First-principles data

Crystal  Case  Method  Remark  Result
reaction AlH(CH3)2* → Al(CH3)2* + H* on Al-terminated θ-CuAl2(001) precovered with 6.8 CH3 per nm²  A = 1.46 nm²  RPBE//rev-vdW-DF2  the barrier may be too high, as the path starts above the reactants' lowest state; the surface itself rearranges; the layer rearranges into a higher form than its reference, and a lower one may exist  apparent activation energy relative to the gas-phase reactant 1.28 eV; ΔETS relative to the clean surface (gas-phase reference for both) 1.84 eV
polar orthorhombic (Pca21) ZrO2 with Mg on 3.12% of the cation sites and compensating vacancies on 1.56% of the O sites  (001) film at +2% biaxial strain, one quasi-random Zr31MgO63 cell  r²SCAN+rVV10  not checked against measurements  average low-frequency dielectric constant at constant strain 27.2; out-of-plane static dielectric constant at fixed strain 29.1; mean optical dielectric constant 4.96; clamped static relative permittivity along a (long axis) 22.0; strain-clamped static dielectric constant εbb 30.4; εc at fixed strain (static, polar axis) 29.1
clean (0001) facet of Ru  reaction Ru(PhEt)(Et-chd) → Ru(PhEt)* + Et-chd* (Ru(PhEt)(Et-chd) = (1-ethyl-1,4-cyclohexadiene)(ethylbenzene)ruthenium) at a full inhibitor layer of butanal (bound by butanal → C4H7O* + ½ H2; 3.8 per nm²), less one molecule per cell,, supercell area 1.57 nm², p_gas = 10 Pa  transition-state theory on r²SCAN+rVV10  not checked against measurements; a by-product's leaving isn't counted; a spectator ligand has slipped on or left its metal; from a constrained structure, not a true saddle; the inhibitors move aside, over an unknown barrier; with estimated vibrations  log10 of the net turnover frequency in s⁻¹ at 150 °C, neglecting competing reactions -11.1; log10 of the net turnover frequency in s⁻¹ at 250 °C, neglecting competing reactions -9.0; log10 of the net turnover frequency in s⁻¹ at 350 °C, neglecting competing reactions -7.6
gaseous PbS2  name: lead disulfide  ωB97X-D3(BJ)  -  net Hirshfeld charge on the Pb atom 0.60 e; Hirshfeld net atomic charge on each sulfur -0.30 e